CdLi5 [P-62m] / vdW-DF2 / density of states within about 0.2 eV of the Fermi energy 0.420 states/eV per atom
silver tetracyanoborate [P-43m], (001) in-plane biaxial strain of -1.6% / HSE12 / computed lowest direct band-gap energy E_dir 6.636 eV / median ħω of optical transitions 10.35 eV
HfNi5As [P4/mmm], in the TiNi5As lattice / HSE06 hybrid DFT / computed band-gap energy 0.00 eV
Hf3TiSe8 [R-3m], at 1.5 GPa / rev-vdW-DF2 / average volume per atom 23.7 A^3/atom
AuPdNiGa [Pmmm] / DFT (PBEsol) (remark: doubtful: it relaxed to a cell whose proportions differ from the given one's by over 8%) / average volume per atom 13.9 A^3/atom
Fe3Cu4 [R3], in the Fe3Ni4 lattice / r2SCAN meta-GGA / spin polarisation in the vicinity of the Fermi level -60.94 % / highest spin moment of any atom 2.814 Bohr magnetons
Cr4Co2CAs [P-3m1] / r2SCAN meta-GGA / elastic constant C33 414.0 GPa / elastic constant C44 88.86 GPa / ν_VRH 0.362 / vL (polycrystal) 6.411 km s⁻¹ / polycrystalline shear wave velocity 2.983 km s⁻¹ / θD^el 450.0 K
YbLa2O4I [P4/mmm] / r2SCAN meta-GGA / elastic constant C44 14.35 GPa / ν_VRH 0.286 / vL (polycrystal) 3.716 km s⁻¹ / polycrystalline shear wave velocity 2.036 km s⁻¹ / θD^el 249.5 K